When the recoil ejection of TiO from the surface of bare TiN(100) modified by 2:1 O-for-N replacement (8.4/nm²) (collective outward surface-normal recoil of 12.57 eV on TiO with its co-shared ligands, 1 Ti-N, 3 Ti-O and 2 O-Ti substrate bonds, Ti 2.55 Å below the highest atom, 0.71 nm² cell, 0 K, one trajectory) is calculated with r²SCAN molecular dynamics, the pull-back force on TiO at 8.77 fs is 2.89 eV/Å, the pull-back force on TiO at 18.26 fs is 4.66 eV/Å, the pull-back force on TiO at 28.79 fs is 4.97 eV/Å, the pull-back force on TiO at 41.56 fs is 3.93 eV/Å, the pull-back force on TiO at 54.63 fs is 2.92 eV/Å and the pull-back force on TiO at 74.28 fs is 1.46 eV/Å.